| compound | space group | system | theory | remark | result |
|---|---|---|---|---|---|
| Na2LaBiS4 | No. 10 | uniaxial [100] strain of +0.5% | DD-r2SCANH | - | calculated band gap Eg 3.02 eV |
| CuAuGa2S4 | No. 82 | - | r²SCAN | - | mean atomic volume 19.8 Å³/atom |
| Li2CrOF5 | Cm | - | PET-OMat-S (machine-learned potential) | without LO-TO splitting | highest Γ-point phonon frequency 964 cm-1 |
| FrAu2CuSe2 | No. 12 | - | TASK | doubtful | conduction-band effective mass 0.38 mₑ |
| SiO2 | No. 20 | shear strain of +1.2% between the [100] and [010] directions | PBEsol | - | strain energy 0.128 meV/atom; shear stress component 0.276 GPa |
| D019 Fe3Sn | P63/mmc | -2.4% biaxial strain in the (0001) plane | PBEsol | without LO-TO splitting | highest Γ-point phonon frequency 305 cm-1 |
| Mg4GeS2O3 | Cm | - | r²SCAN | - | conduction-band effective mass 0.47 mₑ |
| CdTlAsSe | No. 160 | - | LDA | - | Hill shear modulus 17.90 GPa; Hill-averaged Young's modulus 48.32 GPa; elastic stiffness constant C11 84.13 GPa; elastic stiffness constant C12 43.39 GPa; elastic stiffness constant C13 35.35 GPa; elastic stiffness constant C33 87.06 GPa |